Calculated properties

With r2SCAN, we obtain for Al$_5$As$_2$Sb$_3$ in No. 160 a mean electron effective mass of 0.13 m_e.
With HSE06, we obtain for SrCaO4 in P2/c a calculated band gap of 5.19 eV.